Calculated properties

substitutionally Re-doped HfS₂ (P-3m1, 11.1% of Hf sites, 1.7×10²¹ cm⁻³) (bulk layered crystal, periodic array of neutral dopants, at the undoped r2SCAN+rVV10 lattice, no spin-orbit coupling) was studied in HSE06 on r²SCAN+rVV10 geometries (remark: not checked against measurements), where its mean energy of the second-lowest minority-spin Re d level in the conduction band (above the valence band edge) equals 3.62 eV, its bottom of the second-lowest minority-spin Re d level in the conduction band (above the valence band edge) equals 3.62 eV, its top of the second-lowest minority-spin Re d level in the conduction band (above the valence band edge) equals 3.63 eV, its filling of the second-lowest minority-spin Re d level in the conduction band equals 0.0 % and its share on Re of the second-lowest minority-spin Re d level in the conduction band equals 35 %.